DFT results

Crystal & Symmetry & System & Functional & Calculated E_gap [eV] \\
\hline
PtCo2 & Cmcm & - & r2SCAN & 0.00 \\
Nb4ZrS9Te & P3m1 & - & HSE03 & 0.00 \\
KSe & P-6m2 & - & PBEsol+D3 & 0.41 \\
Hf3SSe2Te3 & P3m1 & -4.5% biaxial strain in the (0001) plane, other dimensions held & HSE06+D3(BJ) & 0.00 \\
NiSe6Br2 & P-1 & - & r2SCAN+rVV10 & 0.77 \\
Sc2ZrTiAg8 & I4/mmm & - & HSE06 & 0.00 \\
Zr2AuAs4 & P-4m2 & - & HSE06 & 0.00 \\
K2CaCdBiSb & I212121 & - & HSE06 & 0.94 \\
Ba2LaTaS6 & R-3 & - & GW (G0W0@HSE06) & 2.29 \\
Sc6Zn2CO & Fm-3m & - & HSE06 & 0.00 \\
Ti3SnC & Pm-3m & - & optB88-vdW & 0.00 \\
CoInSn4 & P4/mmm & - & HSE06 & 0.00 \\